DFT results

Formula	Space group	System	Method	Remark	Result
InGaZnO4 in the amorphous phase	-	metal atom (of those within 4 Å) whose 1s level changes most at an O vacancy (charge +2)	LAK on r2SCAN geometries	such values missed their lab check, which had only other elements; a learned potential made the glass; some sites include a lasting rearrangement of the glass	21-site mean of the magnitude of C_Q = eQV_zz/h for In-115 where the atom in question is In 259 MHz; ¹¹⁵In C_Q magnitude (min. of 21 In sites) 139 MHz; largest ¹¹⁵In NMR quadrupolar coupling magnitude C_Q among 21 sites where the atom in question is indium 389 MHz; ¹¹⁵In C_Q magnitude std. dev. (1σ, 21 In sites) 83 MHz; average absolute ¹¹⁵In quadrupole coupling constant C_Q for the 8 sites where In is bonded to 4 O 300 MHz; average absolute ¹¹⁵In quadrupole coupling constant C_Q for the 13 sites where In is bonded to 5 O 233 MHz
near-interface regular oxygen atom, a-HfO2 on a-In3GaZn2O8	-	3.4 Å into the amorphous HfO2 from interface 2, total charge +1, reaction: O-H → H on another O, sought towards the channel's middle	DFT (r2SCAN)	one path at one site in one model; not checked against measurements	energy barrier from the initial state to the transition state 0.25 eV
bare (100) face of W	-	one impact of a neutral 15 eV He atom, incident along the normal, on a line that passes 1.87 Å from W at the top and 1.94 Å from W at the top, slab at 0 K, depths below the host's highest atom, negative above it	r2SCAN molecular dynamics	one trajectory, not a mean	depth of the impinging particle after 0.5 fs of simulation time -2.97 Å; depth of the impinging particle after 2.9 fs of simulation time -2.32 Å; depth of the impinging particle after 5.4 fs of simulation time -1.67 Å; depth of the impinging particle after 7.9 fs of simulation time -1.02 Å; depth of the impinging particle after 10.6 fs of simulation time -0.38 Å; depth of the impinging particle after 13.6 fs of simulation time 0.25 Å
diamond cubic elemental silicon	Fd-3m, cubic	Al_Si–Ni_i center, charge 0, spin 1/2, about Cs symmetry, nucleus: Si with 4 Si at 2.34 to 2.45 Å and 1 Ni at 2.38 Å, 2.38 Å from the atom with the most spin, mean of 2 alike	PBEsol on HSE06 geometries	-	atomic spin population (Voronoi partitioning) 0.012 electrons